{"formula": "SiO2 on (001) silicon (model 2)", "case": "Si atom (bonded to 2 O at 1.59 to 1.61 Å, 1 F at 1.61 Å and 1 Si at 2.38 Å; bonded to the added F; 0.6 Å into the Si from the interface) at a regular Si-Si bond with added 2 F (charge 0; 1.1 Å into the Si from the interface) in a stack", "xc": "HSE06 hybrid DFT", "remark": "one small model of the interface", "IAO-derived net atomic charge q(Si) in the ground state [e]": 1.51}